## ScZrCu₂As₃ (space group P2₁/m, #11)
r²SCAN results
density: 6.40 g/cc
formation energy ΔEcp relative to the most competing phases: 1 meV/atom
crystal binding energy relative to isolated atoms: 4.60 eV atom⁻¹
total DOS at the Fermi energy: 0.14 per eV per atom

## Th2CdZnAs2N2 (space group P4/nmm)
r2SCAN+rVV10 results
average volume per atom: 19.4 Å^3/atom

## PtAg₂ (space group P6₃/mmc, #194)
r²SCAN results
density: 13.92 g/cc
formation energy ΔEcp relative to the most competing phases: 6 meV/atom
crystal binding energy relative to isolated atoms: 3.86 eV atom⁻¹
total DOS at the Fermi energy: 0.35 per eV per atom

## Y7BeIr16O48 (space group Cm)
a learned potential, on a structure that the potential relaxed and DFT didn't results
volume of the MLFF-optimized structure without DFT optimization: 12.14 Å^3/atom
E_f (MLIP energy and geometry, not DFT-relaxed): -1.534 eV atom⁻¹
ML-potential decomposition energy (negative if stable, structure relaxed by the potential and not by DFT): 142 meV/atom

## MgZn₃ (space group P6₃/mmc, #194)
r²SCAN results
density: 5.90 g/cc
formation energy ΔEcp relative to the most competing phases: 67 meV/atom
crystal binding energy relative to isolated atoms: 1.59 eV atom⁻¹
total DOS at the Fermi energy: 0.23 per eV per atom

## Y₂TeSe (space group R3m, #160)
GGA-PBEsol results
ΔHf: -1.67 eV atom⁻¹

## BaIn₂Te₂Se₂ (space group Pnma, #62)
r2SCAN+rVV10 results
average volume per atom: 29.9 Å^3/atom

## LiHf₂Ti₄C₃S₆(001) slab (space group C2/m, #12)
r²SCAN results
surface energy: 0.22 J m⁻²

## Si₅O₂N₂ (space group P2₁, #4)
HSE results
calculated minimum direct band gap: 2.70 eV

## LuYO₃ (space group P6₃cm, #185)
r²SCAN results
ΔHf: -3.80 eV atom⁻¹

## Pd₄Sn₄HTe₄ (space group R3, #146), spin-paired calculation
r²SCAN results
average volume per atom: 22.2 Å^3/atom

## Ni2PtCu2Al5 (space group P4/mmm)
r²SCAN results
magnetization M: 0.00 μB/atom

## CsRbLaPd₅As₂ (space group Cmcm, #63)
r²SCAN results
density: 7.13 g/cc
formation energy ΔEcp relative to the most competing phases: 3 meV/atom
crystal binding energy relative to isolated atoms: 3.85 eV atom⁻¹
total DOS at the Fermi energy: 0.24 per eV per atom

## CaLaAl (space group P6₃/mmc, #194)
r²SCAN results
magnetization M: 0.00 μB/atom

## Ti₇C₆ (space group R3̄, #148), dilute-limit Cu incorporation
r²SCAN results
Cu solution energy E_sol: 2.93 eV
Cu dissolution enthalpy under solute-saturated conditions: 2.95 eV
Cu impurity relaxation volume Ω_rel: 8.9 Å3
enthalpy of solution at saturation relative to that from the pure element: 0.02 eV

## Ti₂FeCo₅ (space group P4/mmm, #123)
r²SCAN results
degree of current spin polarization (negative when minority-spin dominated): 57 %
minimum directional plasma frequency: 2.66 eV
max. eigenvalue of the ωp tensor: 4.36 eV
ρλ product: 12.7 10⁻¹⁶ Ω m²
resistivity–mean free path product along the most favorable axis: 10.2 10⁻¹⁶ Ω m²
ρ0λ along the worst transport axis: 24.1 10⁻¹⁶ Ω m²